Simulation summary

DFT (r2SCAN) run on tetragonal AsMgSbSr (P4/nmm) finished: calculated energy gap = 0.00 eV
hybrid DFT (HSE06) run on orthorhombic Br4Cu3Ga3Se4 (I222) finished: calculated energy gap = 2.04 eV